Simulation summary

Ta on Hf's site in monoclinic HfO2 [P21/c] (charge 0, spin 1/2, about C1 symmetry) was studied in DFT-HSE06, where its net spin on all the Hf atoms equals 0.07 electrons, its net spin on all the O atoms equals 0.24 electrons and its net spin on all the Ta atoms equals 0.69 electrons.